Simulation summary

As2CsKZn2 in P-3m1
functional: BLYP
elastic constant C44: 12.88 GPa
Poisson's ratio (Hill average): 0.229
longitudinal speed of sound in a polycrystal: 3.694 km/s
transverse speed of sound in a polycrystal: 2.190 km/s
elastic Debye temperature: 230.8 K

AlIn3N6Sc2 in P3m1
functional: PET-MAD-S 1.6 (machine-learned potential)
elastic constant C44: 111.3 GPa
Poisson's ratio (Hill average): 0.252
longitudinal speed of sound in a polycrystal: 7.463 km/s
transverse speed of sound in a polycrystal: 4.296 km/s
elastic Debye temperature: 631.1 K